Compound & Theory & Remark & Result \\
\hline
isolated Sb atom on substrate-free 1H-MoSe2 single layer with two side-by-side through-thickness Se divacancies & HSE06+rVV10 on r²SCAN+rVV10 geometries & not checked against measurements; leaving the opening costs more & penetration barrier through the sheet from the landing site 0.89 eV \\
isolated Ru atom on substrate-free 1H-MoS2 single layer with two side-by-side through-thickness S divacancies & RPBE on r²SCAN+rVV10 geometries & not checked against measurements; assumes that the spin changes freely; leaving the opening costs more & penetration barrier through the sheet from the landing site 1.58 eV \\
Ti adatom on a free-standing 1T-ZrS2 monolayer containing a single top-layer S vacancy & r²SCAN+rVV10 & not checked against measurements; may not be converged; a trap on the path costs more to leave; from below, a trap on the path costs more to leave & ΔE‡ for downward passage through the sheet, relative to the landing site on the upper face 1.22 eV; Ea for penetration of the sheet from below, from the landing site 2.00 eV \\
one Cu atom on free-standing monolayer h-BN with a single B vacancy & HSE06+rVV10 on r²SCAN+rVV10 geometries & not checked against measurements; assumes that the spin changes freely; leaving the opening costs more & penetration barrier through the sheet from the landing site 0.72 eV \\
one Sn atom on suspended single-layer 1H-MoS2 containing one Mo vacancy & RPBE on r²SCAN+rVV10 geometries & not checked against measurements; a trap on the path costs more to leave; leaving the opening costs more & penetration barrier through the sheet from the landing site 0.79 eV \\
single iron adatom on suspended monolayer MoSe2 (1H polytype) without defects & RPBE on r²SCAN+rVV10 geometries & not checked against measurements & penetration barrier through the sheet from the landing site 0.81 eV \\
isolated Sb atom on suspended pristine single-layer h-BN & HSE06+rVV10 on r²SCAN+rVV10 geometries & not checked against measurements; assumes that the spin changes freely & penetration barrier through the sheet from the landing site 10.11 eV \\
Sn adatom on a free-standing 1H-WS2 monolayer with a V_S2 column vacancy (top and bottom S of the same column missing) & r²SCAN+rVV10 & not checked against measurements & penetration barrier through the sheet from the landing site 4.41 eV \\
one Zn atom on free-standing monolayer h-BN with a single B vacancy whose 3 rim atoms are replaced by O & HSE06+rVV10 on r²SCAN+rVV10 geometries & not checked against measurements & penetration barrier through the sheet from the landing site 5.28 eV \\
Pt adatom on freestanding h-BN monolayer with a B vacancy, biaxially stretched by 2% & RPBE on r²SCAN+rVV10 geometries & not checked against measurements; leaving the opening costs more & penetration barrier through the sheet from the landing site 1.20 eV \\
one Ti atom on free-standing monolayer 1H-WSe2 with two Se vacancies, one in each face and as close as they can be & r²SCAN+rVV10 & not checked against measurements; leaving the opening costs more & penetration barrier through the sheet from the landing site 2.35 eV \\
Sn adatom on a free-standing 1T-PtSe2 monolayer containing a single top-layer Se vacancy & RPBE on r²SCAN+rVV10 geometries & not checked against measurements; from below, a trap on the path costs more to leave; leaving the opening costs more & ΔE‡ for downward passage through the sheet, relative to the landing site on the upper face 1.79 eV; Ea for penetration of the sheet from below, from the landing site 1.06 eV \\
one Pt atom on a perfect, vacancy-free 1T-TiS2 ML sheet (freestanding) & RPBE on r²SCAN+rVV10 geometries & not checked against measurements & penetration barrier through the sheet from the landing site 1.94 eV \\
one Mn atom on free-standing pristine graphene, at 6% biaxial tension & RPBE on r²SCAN+rVV10 geometries & not checked against measurements; assumes that the spin changes freely & penetration barrier through the sheet from the landing site 3.04 eV \\
one K atom on free-standing monolayer 1T-PtS2 with two S vacancies, one in each face and as close as they can be & r²SCAN+rVV10 & not checked against measurements; the empty opening is metastable & penetration barrier through the sheet from the landing site 3.74 eV \\
one Ni atom on free-standing pristine monolayer 1H-WSe2 & RPBE on r²SCAN+rVV10 geometries & not checked against measurements & penetration barrier through the sheet from the landing site 1.76 eV \\
one Co atom on substrate-free monolayer 1H-WS2 with an isolated O_S point defect in the top S sublayer & HSE06+rVV10 on r²SCAN+rVV10 geometries & not checked against measurements & ΔE‡ for downward passage through the sheet, relative to the landing site on the upper face 3.85 eV; Ea for penetration of the sheet from below, from the landing site 4.00 eV \\
isolated Ru atom on suspended pristine single-layer h-BN & r²SCAN+rVV10 & not checked against measurements; the top is a crossing of two electronic states & penetration barrier through the sheet from the landing site 5.51 eV \\
one Pd atom on suspended single-layer 1H-MoSe2 containing one Mo vacancy & rev-vdW-DF2 on r²SCAN+rVV10 geometries & not checked against measurements; leaving the opening costs more & penetration barrier through the sheet from the landing site 0.07 eV \\
one Mg atom on a perfect, vacancy-free 1T-SnS2 ML sheet (freestanding) & rev-vdW-DF2 on r²SCAN+rVV10 geometries & not checked against measurements; may not be converged & penetration barrier through the sheet from the landing site 2.88 eV \\
one Pt atom on free-standing single-layer 1H-MoS2 with 3 vacant S columns around one ring & r²SCAN+rVV10 & not checked against measurements; assumes that the spin changes freely; leaving the opening costs more & penetration barrier through the sheet from the landing site 0.79 eV \\
Na adatom on free-standing 1H-WSe2 monolayer with a WSe_6 vacancy, one W removed with all six nearest Se & r²SCAN+rVV10 & not checked against measurements; the empty opening is metastable; leaving the opening costs more & penetration barrier through the sheet from the landing site 0.28 eV \\
one Pt atom on free-standing pristine monolayer 1H-NbS2 & rev-vdW-DF2 & not checked against measurements & penetration barrier through the sheet from the landing site 2.09 eV; ΔE‡ for passage through the sheet from the most stable site 2.22 eV \\
one Ni atom on suspended single-layer 1H-MoSe2 containing one Mo vacancy & RPBE on r²SCAN+rVV10 geometries & not checked against measurements; leaving the opening costs more & penetration barrier through the sheet from the landing site 0.16 eV \\